* TlTmCdCl6 [P-31c]: r2SCAN+rVV10 (remark: 4f levels left out) computed band-gap energy 4.07 eV